{"compound": "(001)-oriented polar orthorhombic Hf0.5Zr0.5O2 (space group Pca2_1) between short-circuited nitrogen-terminated TiN(111) electrodes", "system": "8 cation planes thick, ordered alloy, rock-salt TiN strained to fit the film, abrupt single-domain model, polarization counted from cubic fluorite, with 1/2 O added and 1/2 H added for each outermost cation at its top interface, polarized away from the top interface, at the interface that the polarization points away from", "method": "r2SCAN+rVV10", "remark": "not checked against measurements; an electrode reconstructed; the film reconstructed here", "vertical distance between the outermost film cations and the electrode's surface plane [angstrom]": 3.57, "buckling of the first electrode layer [angstrom]": 0.44, "area-normalized Bader charge of the adjacent half-electrode [e/nm²]": 5.21, "average net charge on the film's outermost hydrogen atoms from Bader analysis [e]": 0.48, "average net charge on the film's outermost oxygen atoms from Bader analysis [e]": -1.30, "largest outward offset of the film's H from its terminal cation layer [angstrom]": 2.73}
{"compound": "shorted capacitor of polar (Pca21) Hf0.5Zr0.5O2 (001) on Ti-ended TiN(111) and under Pd(111)", "system": "8 cation planes thick, ordered alloy, rock-salt TiN and fcc Pd strained to fit the film, abrupt single-domain model, polarization counted from cubic fluorite, polarized away from the top interface, at the interface that the polarization points away from", "method": "r2SCAN+rVV10", "remark": "not checked against measurements; the top electrode is strained by up to 5.4%; the film became distorted at an interface", "vertical distance between the outermost film cations and the electrode's surface plane [angstrom]": 2.81, "buckling of the first electrode layer [angstrom]": 0.09, "area-normalized Bader charge of the adjacent half-electrode [e/nm²]": 0.80, "average net charge on the film's outermost oxygen atoms from Bader analysis [e]": -1.16, "largest outward offset of the film's O from its terminal cation layer [angstrom]": 1.16}
{"compound": "a shorted capacitor of polar (Pca21) Hf0.5Zr0.5O2 (001) between Ti(0001) electrodes", "system": "8 cation planes thick, ordered alloy, hcp Ti strained to fit the film, abrupt single-domain model, polarization counted from cubic fluorite, at the interface that the polarization points away from", "method": "r2SCAN+rVV10", "remark": "not checked against measurements; the film became distorted at an interface", "vertical distance between the outermost film cations and the electrode's surface plane [angstrom]": 2.74, "buckling of the first electrode layer [angstrom]": 0.31, "area-normalized Bader charge of the adjacent half-electrode [e/nm²]": 6.20, "average net charge on the film's outermost oxygen atoms from Bader analysis [e]": -1.40, "largest outward offset of the film's O from its terminal cation layer [angstrom]": 1.69}
{"compound": "shorted MIM capacitor with a wurtzite Al0.67Sc0.33N(0001) dielectric and Pt(111) electrodes", "system": "8 cation planes thick, ordered alloy with zigzag chains of the rarer cation, fcc Pt strained to fit the film, abrupt single-domain model, with Ga in place of all the outermost cations at its top interface, polarized away from the top interface, at the interface that the polarization points toward", "method": "r2SCAN+rVV10", "remark": "not checked against measurements", "vertical distance between the outermost film cations and the electrode's surface plane [angstrom]": 2.42, "buckling of the first electrode layer [angstrom]": 0.07, "area-normalized Bader charge of the adjacent half-electrode [e/nm²]": -5.39, "average net charge on the film's outermost nitrogen atoms from Bader analysis [e]": -2.19, "largest outward offset of the film's N from its terminal cation layer [angstrom]": -0.47}
{"compound": "tetragonal P42/nmc Hf0.5Zr0.5O2 (100) film sandwiched between Ni(001) electrodes under short-circuit conditions", "system": "8 cation planes thick, ordered alloy, clamped to the polar phase's lattice, pseudocubic indices, fourfold axis in the plane along the polar phase's long axis, fcc Ni strained to fit the film, abrupt single-domain model, at the narrower of its two interfaces", "method": "r2SCAN+rVV10", "remark": "not checked against measurements", "vertical distance between the outermost film cations and the electrode's surface plane [angstrom]": 2.58, "buckling of the first electrode layer [angstrom]": 0.26, "area-normalized Bader charge of the adjacent half-electrode [e/nm²]": 0.97, "mean magnetic moment in the electrode's first plane [μB]": 0.73, "average net charge on the film's outermost oxygen atoms from Bader analysis [e]": -1.25, "largest outward offset of the film's O from its terminal cation layer [angstrom]": 1.08}
{"compound": "(001)-oriented polar orthorhombic Hf0.5Zr0.5O2 (space group Pca2_1) between short-circuited tantalum-terminated TaN(111) electrodes", "system": "8 cation planes thick, ordered alloy, rock-salt TaN strained to fit the film, abrupt single-domain model, polarization counted from cubic fluorite, with 1/2 O removed and 1/2 F added for each outermost cation at its top interface, polarized toward the top interface, at the interface that the polarization points toward", "method": "r2SCAN+rVV10", "remark": "not checked against measurements; an electrode reconstructed", "vertical distance between the outermost film cations and the electrode's surface plane [angstrom]": 2.58, "buckling of the first electrode layer [angstrom]": 0.54, "area-normalized Bader charge of the adjacent half-electrode [e/nm²]": -0.05, "average net charge on the film's outermost fluorine atoms from Bader analysis [e]": -0.81, "average net charge on the film's outermost oxygen atoms from Bader analysis [e]": -1.33, "largest outward offset of the film's F from its terminal cation layer [angstrom]": 0.45}
{"compound": "wurtzite Al0.75Y0.25N(0001) sandwiched between short-circuited Hf(0001) electrodes", "system": "8 cation planes thick, ordered alloy with zigzag chains of the rarer cation, hcp Hf strained to fit the film, single domain, at the interface that the polarization points toward", "method": "r2SCAN+rVV10", "remark": "not checked against measurements; the electrode is strained by up to 5.0%; an interface reacted", "vertical distance between the outermost film cations and the electrode's surface plane [angstrom]": 2.48, "buckling of the first electrode layer [angstrom]": 0.16, "area-normalized Bader charge of the adjacent half-electrode [e/nm²]": 6.38, "average net charge on the film's outermost nitrogen atoms from Bader analysis [e]": -2.21, "largest outward offset of the film's N from its terminal cation layer [angstrom]": 2.29}
{"compound": "a shorted capacitor of polar (Pca21) HfO2 (001) between W(110) electrodes", "system": "8 cation planes thick, bcc W strained to fit the film, abrupt single-domain model, polarization counted from cubic fluorite, with 1/2 O removed for each outermost cation at its top interface, polarized away from the top interface, at the interface that the polarization points away from", "method": "r2SCAN+rVV10", "remark": "not checked against measurements", "vertical distance between the outermost film cations and the electrode's surface plane [angstrom]": 2.71, "buckling of the first electrode layer [angstrom]": 0.27, "area-normalized Bader charge of the adjacent half-electrode [e/nm²]": -0.34, "average net charge on the film's outermost oxygen atoms from Bader analysis [e]": -1.26, "largest outward offset of the film's O from its terminal cation layer [angstrom]": 1.30}
{"compound": "shorted capacitor with a tetragonal PbTiO3 (001) ferroelectric layer (P4mm) on SrRuO3(001) with SrO termination and under Pt(001)", "system": "17 cation planes thick, ending in TiO2, cubic perovskite SrRuO3 and fcc Pt strained to fit the film, abrupt single-domain model, polarized away from the top interface, at the interface that the polarization points away from", "method": "r2SCAN+rVV10", "remark": "not checked against measurements", "vertical distance between the outermost film cations and the electrode's surface plane [angstrom]": 2.31, "buckling of the first electrode layer [angstrom]": 0.00, "area-normalized Bader charge of the adjacent half-electrode [e/nm²]": 1.22, "average net charge on the film's outermost oxygen atoms from Bader analysis [e]": -1.10, "largest outward offset of the film's O from its terminal cation layer [angstrom]": 0.22}
{"compound": "(111)-oriented polar orthorhombic Hf0.5Zr0.5O2 (space group Pca2_1) between short-circuited (0001)-oriented ruthenium electrodes", "system": "6 cation planes thick, ordered alloy, hcp Ru strained to fit the film, abrupt single-domain model, polarization counted from cubic fluorite, with Sc in place of all the outermost cations and 1/2 O removed for each outermost cation at its top interface, polarized toward the top interface, at the interface that the polarization points toward", "method": "r2SCAN+rVV10", "remark": "not checked against measurements", "vertical distance between the outermost film cations and the electrode's surface plane [angstrom]": 2.68, "buckling of the first electrode layer [angstrom]": 0.15, "area-normalized Bader charge of the adjacent half-electrode [e/nm²]": -1.40, "average net charge on the film's outermost oxygen atoms from Bader analysis [e]": -1.26, "largest outward offset of the film's O from its terminal cation layer [angstrom]": 0.93}
{"compound": "a shorted capacitor of polar (Pca21) Hf0.5Zr0.5O2 (001) between RuAl(110) electrodes", "system": "8 cation planes thick, ordered alloy, CsCl-type RuAl strained to fit the film, abrupt single-domain model, polarization counted from cubic fluorite, with 1/2 F added for each outermost cation at its top interface, polarized away from the top interface, at the interface that the polarization points away from", "method": "r2SCAN+rVV10", "remark": "not checked against measurements", "vertical distance between the outermost film cations and the electrode's surface plane [angstrom]": 3.06, "buckling of the first electrode layer [angstrom]": 0.79, "area-normalized Bader charge of the adjacent half-electrode [e/nm²]": 6.37, "average net charge on the film's outermost fluorine atoms from Bader analysis [e]": -0.84, "average net charge on the film's outermost oxygen atoms from Bader analysis [e]": -1.39, "largest outward offset of the film's F from its terminal cation layer [angstrom]": 1.51}
{"compound": "short-circuited WN/wz-Al0.86B0.14N/WN heterostructure (W-terminated electrodes, all layers (0001)-oriented)", "system": "8 cation planes thick, ordered alloy with zigzag chains of the rarer cation, NiAs-type WN strained to fit the film, single domain, at the interface that the polarization points away from", "method": "r2SCAN+rVV10", "remark": "not checked against measurements; the electrode is strained by up to 5.5%; an interface reacted", "vertical distance between the outermost film cations and the electrode's surface plane [angstrom]": 2.66, "buckling of the first electrode layer [angstrom]": 0.14, "area-normalized Bader charge of the adjacent half-electrode [e/nm²]": 4.26, "average net charge on the film's outermost nitrogen atoms from Bader analysis [e]": -2.14, "largest outward offset of the film's N from its terminal cation layer [angstrom]": 1.04}